one Re atom on a substrate-free 1T-HfS2 single layer with an isolated S vacancy in the upper atomic plane of S, adatom binding site reached from the lower side by r²SCAN+rVV10 → net atomic charge of Re from Bader analysis 0.02 e, minimum Re–S distance 2.30 Å, minimum Re–Hf distance 2.77 Å
bare (010) β-Ga2O3, C atom (in C4H10AlO; bonded to H, O and 2 C) of reacted AlMe2(OiPr) (split into C4H10AlO (on Ga and O) and CH3 (on Ga)), at a coverage of 0.73/nm² by PBEsol ΔSCF on r²SCAN+rVV10 geometries (remark: not checked against measurements; the surface is metastable, as it has a lower form; other products may be lower) → C 1s binding energy shift relative to C bonded to H, O and 2 C in gas-phase AlMe2(OiPr) -0.01 eV
rutile SnO2 [P42/mnm], P on O's site, charge +3, P relaxed off the site, like an interstitial beside a vacancy, no free-carrier scattering, 1e20 defects/cm³ by HSE06 (partly with r²SCAN force constants) + T-matrix and Boltzmann transport (remark: the same calculation in r2SCAN missed its lab check on dopants that give free carriers; the defect's scattering is probably a little low) → 300 K lattice thermal conductivity k_⊥c 18.4 W/mK, κ_L ∥ c at 300 K 26.3 W/mK
N2(ads) on NH-precovered Rh(211) with a NH areal density of 9.4 × 10^14 cm⁻², surface cell area 1.07 nm² by optB88-vdW//rev-vdW-DF2 (remark: the same calculation in rev-vdW-DF2 missed its lab check on clean surfaces) → adsorption energy, with more negative values meaning stronger binding -0.31 eV, shift in adsorption energy vs. the clean surface (positive if weaker) 0.50 eV
bare Al(111), reaction SiCl4 → SiCl3* + Cl* (dissociative adsorption), 1.10 nm² cell by transition-state theory on rev-vdW-DF2//r²SCAN+rVV10 (remark: r2SCAN+rVV10 missed its lab check on barriers) → log rate (base 10, s⁻¹ per free site) with the gas at 1 Torr as the initial state, at 100 °C -3.0, log rate (base 10, s⁻¹ per free site) with the gas at 1 Torr as the initial state, at 200 °C -1.9, log rate (base 10, s⁻¹ per free site) with the gas at 1 Torr as the initial state, at 300 °C -1.1, log rate (base 10, s⁻¹ per free site) with the gas at 1 Torr as the initial state, at 400 °C -0.6, log10 k (s⁻¹) for barrier crossing from the adsorbed state, 100 °C 3.6, log10 k (s⁻¹) for barrier crossing from the adsorbed state, 200 °C 5.6
pristine NiAl(110), ordered monolayer of the sulfonic acid C12H26O3S (R-SO3H → RSO3* + ½ H2, R = dodecyl), coverage 4.33 molecules nm⁻², 1 per surface cell by rev-vdW-DF2 (remark: this kind of calculation missed its lab check; such changes were mostly too negative) → work function change upon coating -1.40 eV
the aqueous reaction H2O2 + Sn(OH)3(OSnF(OH)2) → SnF(OH)2(OOH) + Sn(OH)4, undissociated molecules at 1 mol/L in pure water, no explicit solvent by PBE0-D3(BJ)/SMD//B3LYP-D4 (remark: checked against only a few measurements) → reaction free energy at 25 °C 18.0 kJ/mol
tetragonal germanium dioxide, As atom occupying a Ge lattice site (AsGe), spin magnetic moments of 1 and 0 μB in charge states 0 and -1, respectively by HISS (remark: one charge is never the lowest (negative U); this method missed its lab check) → (0/-) acceptor level above the valence band 4.03 eV, (0/-) acceptor level below the conduction band 1.01 eV
Zn at the (11-21)[1-100] symmetric tilt grain boundary in hcp Ru, segregant areal density 1.19 nm^-2 by r2SCAN (remark: this method missed its lab check) → min. E_seg, E(most stable segregation site) − E(most stable site in bulk Ru) -0.61 eV
SiH3Cl on the Si-terminated PtSi(011) surface (axes b < a < c) with a precoverage of 5.1 F per nm², surface cell area 1.58 nm² by rev-vdW-DF2 (remark: this method missed its lab check on clean surfaces) → adsorption energy, with more negative values meaning stronger binding -0.34 eV, shift in adsorption energy vs. the clean surface (positive if weaker) -0.02 eV
boundary diffusion of the substitutional-S/Ru-site-vacancy pair along the Σ3 (111) symmetric tilt boundary with [1-10] tilt axis in CsCl-type RuAl by PBEsol (remark: not checked against measurements) → migration energy barrier in the [1-10] direction 2.30 eV, migration energy barrier in the [11-2] direction 2.30 eV
Si2CN4 [Aea2], Sn on Si's site by r2SCAN → net atomic charge of Sn from Bader analysis, defect charge state 0 2.25 e, net atomic charge of Sn from Bader analysis, defect charge state -2 1.29 e